Calculated properties

* ordered CdTe0.25S0.75(210) surface [P-43m]: r2SCAN+rVV10 (remark: perhaps lowered by a distortion) surface energy 0.7 J/m²
* BiFeO [P2/c], (301) surface: r2SCAN+rVV10 (remark: perhaps lowered by a distortion) surface energy 0.6 J/m²
* stannous selenide (SnSe) [I4mm], (100) facet: r2SCAN+rVV10 (remark: perhaps lowered by a distortion) surface energy 0.3 J/m²
* TlBaIO6 [P312], (0001) surface: r²SCAN surface energy 0.7 J/m²
* Na5Au10Ga16 [P63/m], (10-11) surface: r²SCAN (remark: perhaps lowered by a distortion) surface energy 0.7 J/m²
* Nb5GaSb2(100) surface [I4/mcm]: r²SCAN surface energy 1.8 J/m²
* Pr2BiN [P4/nmm], (001) surface: r²SCAN surface energy 0.3 J/m²
* Ni7Pt [Fm-3m], (331) surface: r²SCAN surface energy 2.3 J/m²
* LaIrPO(101) surface [P4/nmm]: r²SCAN surface energy 0.9 J/m²
* Ag2CdSiO4 [I-4], (101) surface: r²SCAN (remark: may be polar) surface energy 0.7 J/m²
* RbAlS3 [Cc], (100) surface: r²SCAN surface energy 0.2 J/m²
* Sc4Pt3Al16(203) surface [P4/mmm]: r²SCAN surface energy 1.4 J/m²
* LaCu2Sb2 [P4/nmm], (101) surface: r2SCAN+rVV10 surface energy 0.8 J/m²
* SrNdAlO4(101) surface [I4mm]: r²SCAN surface energy 1.6 J/m²
* Mn3Al2B2(101) surface [P2/m]: r²SCAN surface energy 2.1 J/m²
* CdBe2Se3 [Fdd2], (132) surface: r2SCAN+rVV10 surface energy 0.6 J/m²
* LaCoNiAs2(111) surface [P4/nmm], spin-restricted: r²SCAN surface energy 1.1 J/m²
* Y3CuO(130) surface [Cmcm]: r²SCAN surface energy 1.1 J/m²
* SrAg2In3(001) surface [C2/m]: r²SCAN surface energy 0.8 J/m²
* dicalcium lead tetraoxide (Ca2PbO4) [Pbam], (101) facet: r2SCAN+rVV10 surface energy 1.2 J/m²
* CsAs2Te4(20-1) surface [P-1]: r2SCAN+rVV10 (remark: perhaps lowered by a distortion) surface energy 0.2 J/m²
* Ti3PbN(010) surface [Cmcm]: r²SCAN surface energy 1.4 J/m²
* Sc7Al3(100) surface [Cmmm]: r²SCAN surface energy 1.2 J/m²
* Zr2O(0001) surface [P312]: r²SCAN surface energy 1.7 J/m²
* tungsten aluminium boride MAB phase(170) surface: r²SCAN surface energy 2.2 J/m²
* LaOS [Cmce], (111) surface: r²SCAN surface energy 0.8 J/m²
* Mn6FeRh(112) surface [P4/mmm]: r²SCAN surface energy 2.1 J/m²
* Pr2NCl(10-10) surface [P6_3/mmc]: r2SCAN+rVV10 surface energy 1.1 J/m²
* K3BrCl2(21-32) surface [P-3m1]: r2SCAN+rVV10 surface energy 0.3 J/m²
* LaVN3(001) surface [P1]: r²SCAN surface energy 0.9 J/m²
* RbLiCrO4(10-10) surface [P31c], spin-restricted: r²SCAN surface energy 0.4 J/m²
* RhCu4(01-15) surface [R-3m]: r²SCAN surface energy 1.6 J/m²